PBEsol on r²SCAN geometries predicts that the recoil ejection of SiCl from the surface of Si(111):H (1 H per top Si) after H → Cl exchange at 5.2 sites/nm² (center-of-mass impulse on SiCl along the outward normal, with its Si atom 2.07 Å below the highest atom and 3 Si-Si bonds to the substrate, cell area 1.15 nm², T = 0 K) (remark: the same calculation in r2SCAN missed its lab check on differences between elements' cohesive energies) has a frozen-fragment dissociation energy for loss of neutral SiCl of 6.03 eV.
r²SCAN+rVV10 gives a free-standing (100) film of 8 cation layers cut from tetragonal (P42/nmc) HfO2 (indexed on a 3.6 × 3.6 × 5.2 Å cell, 1×2 cell, bare) (remark: not checked against measurements; it may have no barrier to the lower form; only metastable) an average bond length in cation layer 7 from the surface with the higher vacuum level of 2.131 Å and an average bond length in cation layer 8 from the surface with the higher vacuum level of 2.112 Å.
HSE predicts that Ge dangling bond with two Ge and one O back bonds near the Ge(001)/Al2O3 interface (depth 0.2 Å in the Ge, lower (001) face against Al2O3, interface 2) (remark: one site in one model) has a total spin magnetic moment (q = +1) of 0.00 μ_B, a shortest bond length of the Ge atom, to O, charge state +1 of 1.805 Å and an intrinsic atomic orbital (IAO) partial charge of Ge in charge state +1 of 0.91 e.
LAK + Boltzmann transport with a constant mean free path gives rock salt LaS (cell and coordinates from the r²SCAN meta-GGA) (remark: the same calculation in r2SCAN missed its lab check; without dispersion, so weakly bound layers or chains may lie too far apart) a 295 K Hall concentration (unsigned, from the mean Hall coefficient) of 2.33 ×10²² cm⁻³ and a Hall mobility at 295 K normalized to a 1 nm mean free path of 2.35 cm² V⁻¹ s⁻¹.
HSE06 ΔSCF on r²SCAN+rVV10 geometries predicts that a C atom (in C10H29N4Ta; bonded to 3 H and C; one of 3 alike) of reacted Ta(NtBu)(NMe2)3 (turned into C10H29N4Ta (with H2 from the slab, on O)) on α-cristobalite SiO2(101) surface with 4.9 single silanol groups per nm² (adsorption density 0.61 nm⁻²) (remark: its lab check passed, but had no case like this; other products may be lower) has a C 1s binding energy (referenced to the vacuum level of the adsorbate-free surface, calibrated to one measured line) of 290.46 eV.
HSE06-D3(BJ)//r²SCAN+rVV10 gives the reaction BH3(g) → BH2* + H* (dissociative adsorption; BH2 goes to the C atom and H to the Si atom) at the two atoms of one dimer (bare Si and bare C) on clean silicon (001) surface with a 2×1 reconstruction (cell cross-section 2.36 nm² parallel to the surface) (remark: not checked against measurements) an energy change on going from the separated reactants to the product of -2.69 eV.
r²SCAN predicts that an In atom (with a share of the trapped electrons; neighbours O at 2.12, 2.15 and 2.23 Å; nearest metal Ga at 2.72 Å; 3.9 Å from the defect) at an O vacancy holding one H (charge -1; as H on metal; the missing O was bonded to 2 In and 1 Ga; nearest metals Ga at 1.8 Å, In at 2.2 Å, In at 2.5 Å, Ga at 3.2 Å and In at 3.5 Å) in InGaZnO4 (amorphous, low density, 5.24 g/cm³) (remark: such values missed their lab check, which had only other elements; a learned potential made the glass; metals trap two of the electrons, and in HSE06 such forms are almost never as stable as charge +1; includes a lasting rearrangement of the glass) has an indium-115 quadrupolar coupling C_Q of -306 MHz and an asymmetry η_Q of the quadrupole coupling tensor of 0.74.
HSE predicts that Sb-substituted wurtzite GaN (33.3% cation-site substitution) (cell and ions relaxed to zero stress, one Ga32Sb16N48 SQS cell, single ferroelectric domain) (remark: not checked against measurements) has a piezoelectric stress constant e31 of -0.75 C m⁻², a piezoelectric stress constant e15 of 0.03 C m⁻² and an effective piezoelectric stress coefficient e31,f of a clamped film of 0.04 C m⁻².
LAK on r²SCAN geometries gives a Ga atom (bonded to 5 O; 3.68 Å from the defect) at an O vacancy (charge 0; the missing O was bonded to 3 Ga; nearest metals Ga at 1.5 Å, Ga at 1.6 Å, Ga at 2.5 Å, Ga at 3.3 Å and Ga at 3.3 Å) in a-Ga2O3 (remark: such values missed their lab check; a learned potential made the glass) a ⁷¹Ga quadrupole coupling C_Q (eQV_zz/h) of -20.9 MHz.
rev-vdW-DF2 predicts that the step in which adsorbed MoO2F2 and adsorbed B react to give adsorbed MoO2F and adsorbed BF on Mo(110) (remark: this method missed its lab check; the barrier may be too low, as DFT didn't follow the whole path; a lower minimum lies just before the saddle) has an activation barrier with respect to the separately adsorbed reactants of 0.41 eV.
r²SCAN gives an H at an O vacancy site in amorphous Ga Zn oxide with Ga and Zn in the atomic ratio 5:1 (24 potential electron traps sampled, Fermi level at the conduction band bottom) (remark: a learned potential made the glass; not checked against measurements) a percentage of sites favoring the +1 charge state energetically of 83 % and a percentage of sites favoring the -1 charge state energetically of 17 %.
r²SCAN gives Ga at the Σ5 (310)[001] symmetric tilt grain boundary in fcc Cu (one solute atom per 0.81 nm²) (remark: this method missed its lab check) a lowest segregation energy, referenced to a substitutional site in bulk Cu (negative values favour segregation) of -0.19 eV.
r²SCAN+rVV10 gives the reaction [C2H3O2]* + AlMe3 → Me* + [C2H3O2]AlMe2* (AlMe3 = trimethylaluminium) at a full inhibitor layer of acetic acid (bound by AcOH → C2H3O2* + ½ H2; 7.6 per nm²) on clean Ru(0001) surface (cell footprint 1.57 nm²) a partial charge of the reacting Ru atom at the transition state from Bader analysis of 0.21 e, a partial charge of the reacting O atom at the transition state from Bader analysis of -1.21 e, a partial charge of the reacting Al atom at the transition state from Bader analysis of 2.41 e and a partial charge of the reacting C atom at the transition state from Bader analysis of -0.76 e.
r²SCAN-D4//ωB97X-D3(BJ) predicts that the Br-loss channel forming MoBr2⁻ in DEA to gaseous MoBr3 (remark: not checked against measurements) has a thermochemical threshold at 0 K of 0.89 eV.
HSE06 on r²SCAN geometries gives an In atom (neighbours O at 2.04, 2.10, 2.11 and 2.18 Å; nearest metal Zn at 2.94 Å; 2.47 Å from the defect) at an O vacancy (charge +1; the missing O was bonded to 3 In and 1 Zn; nearest metals In at 2.1 Å, Zn at 2.2 Å, In at 2.3 Å, In at 2.5 Å and Ga at 3.3 Å) in amorphous In-Ga-Zn oxide (In:Ga:Zn = 2:1:1) (remark: a learned potential made the glass; it may ionize in a larger cell; this form is never the stable one in HSE06) a spin-up minus spin-down s-electron count in the atomic PAW sphere of 0.011 electrons, a p-orbital spin population in the atom's PAW sphere of 0.002 electrons and a d spin density integrated over the atom's PAW sphere of 0.000 electrons.
rev-vdW-DF2 predicts that SiHOH/W(110) has a minimum adsorbate–surface Si–W distance of 2.46 Å, a minimum adsorbate–surface H–W distance of 1.83 Å, a r(O–H) within the adsorbate of 0.97 Å, a r(O–Si) within the adsorbate of 1.65 Å and a r(Si–H) within the adsorbate of 1.73 Å.